{"compound": "Cu", "space_group": "Fm-3m", "system": "cleavage through a sheet of S on Cu sites in the (111) plane, 9.04 S per nm² or 1 per 2 primitive cells of the plane, neutral cell, cut between atomic planes 2.06 Å apart", "method": "PBEsol on rescaled r²SCAN geometries", "remark": "not checked against measurements", "rigid ΔW_sep per S atom (doped minus pure crystal) [eV]": -1.19, "σ_max of the rigid traction–separation curve (estimated at the r²SCAN peak position) [GPa]": 12.0, "relative change in peak traction compared with the pure crystal, estimated at the r2SCAN peak opening [%]": -49.0}